Simulation summary

We ran r2SCAN on tetragonal Fe8Pt7Sb (space group I4/mmm) (mid pair) and found that its lattice constant a is 7.665 Å, its lattice constant c is 15.49 Å and its shortest distance between the two Sb atoms is 3.854 Å.

We ran r2SCAN on monoclinic Hf3NbV8 (space group Cm) and found that its lattice constant a is 8.738 Å, its lattice constant b is 5.045 Å and its lattice constant c is 9.115 Å.

In experiments on VTe2 (P-3m1), a = 3.689, c = 6.405 Å (CdI2 type). When VTe2 (space group P-3m1) is calculated with rVV10, the lattice constant a is 3.749 Å and the lattice constant c is 6.551 Å.

We ran r2SCAN on barium on the rubidium site (6-fold site) in cubic Rb3RhH6 (space group Fm-3m) (1-in-12 replacement) and found that its lattice constant a is 8.693 Å, its mean distance from the doped site to its 6 nearest neighbours is 2.640 Å and its change in volume per atom is -0.078 %.

When gallium on the cobalt site (site 1 of 2) in tetragonal RuCo2CuAl4 (space group P4/mmm) (1-in-8 replacement) is calculated with r2SCAN, the lattice constant a is 4.156 Å, the lattice constant c is 5.756 Å, the mean distance from the doped site to its 8 nearest neighbours is 2.618 Å and the change in volume per atom is 1.887 %.

Experimentally, PuCl3 (P63/m) has a = 7.395, c = 4.246 Å (Y(OH)3 type) and a density of 5.78 g/cm³. When PuCl3 (space group P63/m) is calculated with PBEsol, the lattice constant a is 7.288 Å, the lattice constant c is 4.155 Å, the density is 6.089 g/cm³, the mean distance to the nearest neighbour is 2.835 Å and the shortest distance between two atoms is 2.835 Å.

When tetragonal Ti8CoRu11Ir4Al8 (space group I4mm) is calculated with r2SCAN, the lattice constant a is 6.047 Å and the lattice constant c is 24.12 Å.

When zirconium on the titanium site in half-Heusler TiRhSb (1-in-8 replacement) is calculated with r2SCAN, the lattice constant a is 6.131 Å, the mean distance from the doped site to its 4 nearest neighbours is 2.693 Å and the change in volume per atom is 1.281 %.